When an excess Rh atom in non-crystalline GeS$_2$ (charge state q = 0, lowest-energy site per supercell, averaged over supercells) is calculated with PBEsol on r2SCAN geometries (remark: not checked against measurements; a learned potential made the glass; the guest binds to a flaw of the glass in some cells; the glass settled further in some cells), the solution energy referenced to bulk Rh is -0.03 eV and the solution energy relative to a free Rh atom is -6.70 eV.